HSE06 gives N on O's site next to a vacancy of O in HfSiO4 (space group I41/amd) (in its lowest form at each charge) (remark: its two charges lie on unlike sites or axes; not checked against measurements) an ε(+1/-1) − E_VBM at ΔV/V = -1.5% (hydrostatic) of 3.746 eV, an ε(+1/-1) − E_VBM at ΔV/V = +1.5% (hydrostatic) of 3.814 eV, an ε(+1/-1) − E_VBM at -2% biaxial (001) strain of 3.728 eV, an ε(+1/-1) − E_VBM at +2% biaxial (001) strain of 3.819 eV, a (+1/-1) charge transition level above the VBM at -1% strain under uniaxial stress along [100], most favorable defect orientation of 3.794 eV and a (+1/-1) charge transition level above the VBM at +1% strain under uniaxial stress along [100], most favorable defect orientation of 3.824 eV.
HSE06 predicts that carbon at the oxygen position adjacent to lanthanum at the zirconium position (C_O–La_Zr) in HfO4Zr (space group Pc) (an ordered alloy, in its lowest form at each charge) (remark: the supercell may bias an open shell's anisotropy; its two charges lie on unlike sites or axes; not checked against measurements) has an ε(0/-1) − E_VBM at ΔV/V = -1.5% (hydrostatic) of 3.286 eV, an ε(0/-1) − E_VBM at ΔV/V = +1.5% (hydrostatic) of 3.263 eV, an ε(0/-1) − E_VBM at -2% biaxial (001) strain of 3.198 eV and a CTL (0/-1) referenced to the valence band edge at -1% strain, uniaxial loading along [100] of 3.264 eV.
HSE06 predicts that Sn on Si's site next to interstitial Li in α-quartz SiO2 (space group P3221) (in its lowest form at each charge) (remark: the supercell may bias an open shell's anisotropy; not checked against measurements) has an ε(+1/0) − E_VBM at ΔV/V = -1.5% (hydrostatic) of 4.749 eV, an ε(+1/0) − E_VBM at ΔV/V = +1.5% (hydrostatic) of 4.627 eV, an ε(+1/0) − E_VBM at -2% biaxial (001) strain of 4.805 eV, a (+1/0) charge transition level above the VBM at -1% strain under uniaxial stress along [100], most favorable defect orientation of 4.732 eV and a (+1/0) charge transition level above the VBM at +1% strain under uniaxial stress along [100], most favorable defect orientation of 4.611 eV.
HSE06 predicts that beryllium at a substitutional site adjacent to hydrogen at an interstitial site (Be_C–H_i) in cubic diamond (C) (in its lowest form at each charge) has an ε(0/-1) − E_VBM at ΔV/V = -1.5% (hydrostatic) of 0.759 eV, an ε(0/-1) − E_VBM at ΔV/V = +1.5% (hydrostatic) of 0.792 eV, a charge transition level ε(0/-1) relative to the VBM at -2% biaxial strain in the (001) plane, most favorable defect orientation of 0.609 eV, a charge transition level ε(0/-1) relative to the VBM at +2% biaxial strain in the (001) plane, most favorable defect orientation of 0.596 eV, a (0/-1) charge transition level above the VBM at -1% strain under uniaxial stress along [110], most favorable defect orientation of 0.737 eV and a (0/-1) charge transition level above the VBM at +1% strain under uniaxial stress along [110], most favorable defect orientation of 0.745 eV.
HSE06 predicts that S on Ge's site next to a vacancy of Ge in diamond-cubic Ge (space group Fd-3m) (in its lowest form at each charge) (remark: the spin is unsure) has an ε(0/-1) − E_VBM at ΔV/V = -1.5% (hydrostatic) of 0.301 eV, an ε(0/-1) − E_VBM at ΔV/V = +1.5% (hydrostatic) of 0.322 eV, a charge transition level ε(0/-1) relative to the VBM at -2% biaxial strain in the (001) plane, most favorable defect orientation of 0.107 eV, a charge transition level ε(0/-1) relative to the VBM at +2% biaxial strain in the (001) plane, most favorable defect orientation of 0.100 eV, a (0/-1) charge transition level above the VBM at -1% strain under uniaxial stress along [110], most favorable defect orientation of 0.196 eV and a (0/-1) charge transition level above the VBM at +1% strain under uniaxial stress along [110], most favorable defect orientation of 0.273 eV.
HSE06 gives nitrogen at the oxygen position adjacent to titanium at the magnesium position (N_O–Ti_Mg) in MgO (in its lowest form at each charge) (remark: the supercell may bias an open shell's anisotropy; not checked against measurements) an ε(0/-1) − E_VBM at ΔV/V = -1.5% (hydrostatic) of 6.177 eV, an ε(0/-1) − E_VBM at ΔV/V = +1.5% (hydrostatic) of 6.048 eV, a charge transition level ε(0/-1) relative to the VBM at -2% biaxial strain in the (001) plane, most favorable defect orientation of 6.157 eV, a charge transition level ε(0/-1) relative to the VBM at +2% biaxial strain in the (001) plane, most favorable defect orientation of 5.979 eV, a (0/-1) charge transition level above the VBM at -1% strain under uniaxial stress along [110], most favorable defect orientation of 6.102 eV and a (0/-1) charge transition level above the VBM at +1% strain under uniaxial stress along [110], most favorable defect orientation of 6.041 eV.
HSE06 predicts that Pt on Ga's site in CuAu-I ordered InGaAs2 (space group P-4m2) (an ordered alloy, in its lowest form at each charge) (remark: the spin is unsure; not checked against measurements) has an ε(+1/0) − E_VBM at ΔV/V = -1.5% (hydrostatic) of 0.110 eV, an ε(+1/0) − E_VBM at ΔV/V = +1.5% (hydrostatic) of 0.124 eV, an ε(+1/0) − E_VBM at -2% biaxial (001) strain of 0.105 eV, an ε(+1/0) − E_VBM at +2% biaxial (001) strain of 0.101 eV, a (+1/0) charge transition level above the VBM at -1% strain under uniaxial stress along [100] of the tetragonal cell, most favorable defect orientation of 0.105 eV and a (+1/0) charge transition level above the VBM at +1% strain under uniaxial stress along [100] of the tetragonal cell, most favorable defect orientation of 0.113 eV.
HSE06 gives beryllium at the silicon position adjacent to chlorine at the carbon position (Be_Si–Cl_C) in 4H-CSi (in its lowest form at each charge) (remark: not checked against measurements) an ε(0/-1) − E_VBM at ΔV/V = -1.5% (hydrostatic) of 2.849 eV, an ε(0/-1) − E_VBM at ΔV/V = +1.5% (hydrostatic) of 2.801 eV, an ε(0/-1) − E_VBM at -2% biaxial (001) strain of 2.810 eV, an ε(0/-1) − E_VBM at +2% biaxial (001) strain of 2.640 eV, a (0/-1) charge transition level above the VBM at -1% strain under uniaxial stress along [100], most favorable defect orientation of 2.757 eV and a (0/-1) charge transition level above the VBM at +1% strain under uniaxial stress along [100], most favorable defect orientation of 2.761 eV.
HSE06 gives nitrogen at the oxygen position adjacent to titanium at the indium position (N_O–Ti_In) in c-In2O3 (in its lowest form at each charge) (remark: not checked against measurements) an ε(+2/0) − E_VBM at ΔV/V = -1.5% (hydrostatic) of 1.751 eV, an ε(+2/0) − E_VBM at ΔV/V = +1.5% (hydrostatic) of 1.813 eV, a charge transition level ε(+2/0) relative to the VBM at -2% biaxial strain in the (001) plane, most favorable defect orientation of 1.755 eV, a charge transition level ε(+2/0) relative to the VBM at +2% biaxial strain in the (001) plane, most favorable defect orientation of 1.828 eV, a (+2/0) charge transition level above the VBM at -1% strain under uniaxial stress along [110], most favorable defect orientation of 1.786 eV and a (+2/0) charge transition level above the VBM at +1% strain under uniaxial stress along [110], most favorable defect orientation of 1.797 eV.
HSE06 gives platinum at a substitutional site adjacent to antimony at a substitutional site (Pt_Si–Sb_Si) in Si (in its lowest form at each charge) (remark: the spin is unsure) an ε(+1/0) − E_VBM at ΔV/V = -1.5% (hydrostatic) of 0.582 eV, an ε(+1/0) − E_VBM at ΔV/V = +1.5% (hydrostatic) of 0.573 eV, a charge transition level ε(+1/0) relative to the VBM at -2% biaxial strain in the (001) plane, most favorable defect orientation of 0.476 eV, a charge transition level ε(+1/0) relative to the VBM at +2% biaxial strain in the (001) plane, most favorable defect orientation of 0.315 eV, a (+1/0) charge transition level above the VBM at -1% strain under uniaxial stress along [110], most favorable defect orientation of 0.475 eV and a (+1/0) charge transition level above the VBM at +1% strain under uniaxial stress along [110], most favorable defect orientation of 0.553 eV.
HSE06 gives Hf on Si's site next to Mg on Si's site in β-Si3N4 (space group P63/m) (in its lowest form at each charge) (remark: the supercell may bias an open shell's anisotropy; not checked against measurements) an ε(-1/-2) − E_VBM at ΔV/V = -1.5% (hydrostatic) of 1.592 eV, an ε(-1/-2) − E_VBM at ΔV/V = +1.5% (hydrostatic) of 1.533 eV, an ε(-1/-2) − E_VBM at -2% biaxial (001) strain of 1.482 eV, an ε(-1/-2) − E_VBM at +2% biaxial (001) strain of 1.652 eV, a (-1/-2) charge transition level above the VBM at -1% strain under uniaxial stress along [100], most favorable defect orientation of 1.581 eV and a (-1/-2) charge transition level above the VBM at +1% strain under uniaxial stress along [100], most favorable defect orientation of 1.621 eV.
HSE06 gives silicon at the hafnium position adjacent to silicon at the hafnium position (Si_Hf–Si_Hf) in monoclinic HfO2 (in its lowest form at each charge) (remark: not checked against measurements) an ε(0/-2) − E_VBM at ΔV/V = -1.5% (hydrostatic) of 4.916 eV, an ε(0/-2) − E_VBM at ΔV/V = +1.5% (hydrostatic) of 4.764 eV, an ε(0/-2) − E_VBM at +2% biaxial (001) strain of 4.706 eV, a CTL (0/-2) referenced to the valence band edge at -1% strain, uniaxial loading along [100] of 4.870 eV and a CTL (0/-2) referenced to the valence band edge at +1% strain, uniaxial loading along [100] of 4.791 eV.